When VPd2Zn (space group P4/mmm) is calculated with HSE06, the single-crystal elastic constant C13 is 136.9 GPa, the single-crystal elastic constant C33 is 248.2 GPa, the single-crystal elastic constant C44 is 99.63 GPa, the Poisson's ratio from the Hill-averaged bulk and shear moduli is 0.304, the isotropic aggregate VP is 5.413 km s⁻¹ and the shear sound speed (polycrystalline) is 2.871 km s⁻¹. We ran SG4 on Tl2FBr (space group R-3m) and found that its single-crystal elastic constant C13 is 23.49 GPa, its single-crystal elastic constant C33 is 30.30 GPa, its single-crystal elastic constant C44 is 15.13 GPa, its Poisson's ratio from the Hill-averaged bulk and shear moduli is 0.377, its isotropic aggregate VP is 2.159 km s⁻¹ and its shear sound speed (polycrystalline) is 0.960 km s⁻¹. When NbCoGa2 (space group P4/mmm) is calculated with HSE06, the single-crystal elastic constant C13 is 110.4 GPa, the single-crystal elastic constant C33 is 226.0 GPa, the single-crystal elastic constant C44 is 102.8 GPa, the maximum local spin moment is 1.339 μ_B, the Poisson's ratio from the Hill-averaged bulk and shear moduli is 0.271 and the isotropic aggregate VP is 5.505 km s⁻¹. When MgZn4Se5 (space group I-4m2) is calculated with PBEsol, the single-crystal elastic constant C13 is 50.39 GPa, the single-crystal elastic constant C33 is 83.24 GPa, the single-crystal elastic constant C44 is 32.16 GPa, the Poisson's ratio from the Hill-averaged bulk and shear moduli is 0.322, the isotropic aggregate VP is 4.378 km s⁻¹ and the shear sound speed (polycrystalline) is 2.244 km s⁻¹. We ran PBEsol on MgAgBr3 (space group R-3) and found that its single-crystal elastic constant C13 is 6.29 GPa, its single-crystal elastic constant C33 is 12.11 GPa, its single-crystal elastic constant C44 is 2.29 GPa and its Poisson's ratio from the Hill-averaged bulk and shear moduli is 0.326. When K2TlAsCl6 (space group R3) is calculated with PBEsol, the single-crystal elastic constant C13 is 15.97 GPa, the single-crystal elastic constant C33 is 19.71 GPa, the single-crystal elastic constant C44 is 10.31 GPa, the Poisson's ratio from the Hill-averaged bulk and shear moduli is 0.349, the isotropic aggregate VP is 3.017 km s⁻¹ and the shear sound speed (polycrystalline) is 1.453 km s⁻¹. When SrPtTeO6 (space group P312) is calculated with PBEsol, the single-crystal elastic constant C13 is 61.81 GPa, the single-crystal elastic constant C33 is 109.8 GPa, the single-crystal elastic constant C44 is 42.73 GPa, the Poisson's ratio from the Hill-averaged bulk and shear moduli is 0.308, the isotropic aggregate VP is 5.005 km s⁻¹ and the shear sound speed (polycrystalline) is 2.638 km s⁻¹. We ran PBEsol on SrBe2PAs (space group I4mm) and found that its single-crystal elastic constant C13 is 36.72 GPa, its single-crystal elastic constant C33 is 121.5 GPa, its single-crystal elastic constant C44 is 24.22 GPa, its Poisson's ratio from the Hill-averaged bulk and shear moduli is 0.278, its isotropic aggregate VP is 5.413 km s⁻¹ and its shear sound speed (polycrystalline) is 3.002 km s⁻¹.